Calculated properties

Task: estimate the r²SCAN result for the (0001) surface of TmZr3 (P6_3/mmc) (slab: large).
Answer: DFT-r2SCAN adsorption energy of atomic hydrogen -1.19 eV

Q: What does r²SCAN give for the (01-17) surface of Ta3C2 (P-3m1)?
A: The DFT-r2SCAN adsorption energy of atomic hydrogen is -1.321 eV.

Q: What does r²SCAN give for the (111) surface of Pd (Fm-3m)?
A: The DFT-r2SCAN adsorption energy of atomic hydrogen is -0.61 eV.

Task: estimate the r²SCAN result for the (10-14) surface of HfNbC2 (R-3m).
Answer: DFT-r2SCAN adsorption energy of atomic hydrogen -0.04 eV

Task: estimate the r²SCAN result for the (0001) surface of Pt3Ag2 (R-3m).
Answer: DFT-r2SCAN adsorption energy of atomic hydrogen -0.53 eV, r2SCAN Ead(CO) -1.73 eV and r²SCAN adsorption energy difference ΔE_H − ΔE_CO 1.20 eV

Q: What does r²SCAN give for the (113) surface of MnNi9Ga2 (P4/mmm)?
A: The DFT-r2SCAN adsorption energy of atomic hydrogen is -0.79 eV, the DFT-r2SCAN adsorption energy of atomic chlorine is -1.80 eV and the E_ads(H) − E_ads(Cl) (r2SCAN) is 1.01 eV.

Task: estimate the r²SCAN result for the (100) surface of Gd2InGe2 (P4/mbm).
Answer: DFT-r2SCAN adsorption energy of atomic hydrogen -0.45 eV, DFT-r2SCAN adsorption energy of atomic nitrogen -0.83 eV and E_ads(H) − E_ads(N) (r2SCAN) 0.375 eV

Q: What does r²SCAN give for the (101) surface of ZrTaP (Pnma) (slab: large)?
A: The DFT-r2SCAN adsorption energy of atomic hydrogen is -1.20 eV, the r2SCAN Ead(OH) is -2.301 eV and the r²SCAN adsorption energy difference ΔE_H − ΔE_OH is 1.10 eV.